First-principles data

A Re-on-Mg substitution in MgO (charge +2, spin 3/2, about Oh symmetry, nucleus: Re with 6 O at 2.04 Å, part of the defect and with the most spin) was studied in r2SCAN on HSE06 geometries (remark: transition-metal guests' couplings missed their lab check; the orbital term is left out, and may be large), where its anisotropic ¹⁸⁷Re hyperfine constant b (A∥ = a + 2b) equals 0.00 MHz.

A Re-on-Ga substitution in monoclinic Ga2O3 (charge +3, spin 1/2, on the Ga site with 6 O at a mean 2.00 Å, about Cs symmetry, nucleus: Re with 6 O at 1.86 to 2.02 Å, part of the defect and with the most spin) was studied in PBEsol on HSE06 geometries (remark: transition-metal guests' couplings missed their lab check; the orbital term is left out, and may be large), where its anisotropic ¹⁸⁷Re hyperfine constant b (A∥ = a + 2b) equals -224 MHz.

Re on Ti's site in tetragonal SrTiO3 (I4/mcm) (charge 0, spin 3/2, about C4h symmetry, nucleus: Re with 6 O at 1.99 Å, part of the defect and with the most spin) was studied in PBEsol on HSE06 geometries (remark: transition-metal guests' couplings missed their lab check; some of the distortion may be the host's own; the orbital term is left out, and may be large), where its anisotropic ¹⁸⁷Re hyperfine constant b (A∥ = a + 2b) equals -0.14 MHz.